Calculated properties

r²SCAN predicts that the Rb2PdSe2 (100) surface [#71] (thickness t = 7.6 Å) has a conduction band minimum below the vacuum level of 2.4 eV.

HSE06 gives a 2D form of PtSnMoS6 [#149] (number of layers: 2) a conduction band minimum below the vacuum level of 5.4 eV.

SCAN predicts that Tl substituting for Sn in a sheet of SnPS3 (25% Tl) (remark: doubtful) has a conduction band minimum below the vacuum level of 5.5 eV.

LDA predicts that the In2S2Se (001) surface [#15] (thickness t = 14.9 Å) has a conduction band minimum below the vacuum level of 5.8 eV.

PBEsol predicts that the Ba2Cu2Cd2S5 (100) surface [#12] (thickness t = 6.6 Å) has a conduction band minimum below the vacuum level of 2.3 eV.

optPBE-vdW predicts that the RbLi2F3 (100) surface [#139] (thickness t = 5.8 Å) has a conduction band minimum below the vacuum level of 1.7 eV.

HISS gives the (11-20) surface of MgY2GeO6 [R-3] (10.8 Å film) a conduction band minimum below the vacuum level of 2.0 eV.

PBEsol gives the (110) surface of InGaSb2 [I-42d] (6.7 Å film) a conduction band minimum below the vacuum level of 4.5 eV.

GAM gives the Li2AgAsS4 (100) surface [#121] (thickness t = 8.3 Å) a conduction band minimum below the vacuum level of 4.7 eV.

r²SCAN predicts that the PbFCl-type BaFI (100) surface (thickness t = 9.2 Å) has a conduction band minimum below the vacuum level of 1.0 eV.

HSE06 gives the (101) surface plane of PdSe (palladium(II) selenide) [#131] (thickness t = 9.5 Å) a conduction band minimum below the vacuum level of 5.1 eV.

rVV10 gives a sheet of GeI2 [P63mc] (2 layers) a conduction band minimum below the vacuum level of 4.0 eV.

r2SCAN+D3(BJ) predicts that a 2D form of Th2S2SeH2 [#166] (number of layers: 3) has a conduction band minimum below the vacuum level of 4.4 eV.

r2SCAN+D3(BJ)-ATM gives the KInGe2O6 (001) surface [#15] (thickness t = 5.4 Å) a conduction band minimum below the vacuum level of 4.7 eV.

PBEsol predicts that Te on the S site (site 4 of 6) in a sheet of Sb3AsS6 (1/18 substitution) has a conduction band minimum below the vacuum level of 4.4 eV.

HSE06 gives the (010) surface plane of MgTe (magnesium telluride) [#59] (thickness t = 7.0 Å) a conduction band minimum below the vacuum level of 3.1 eV.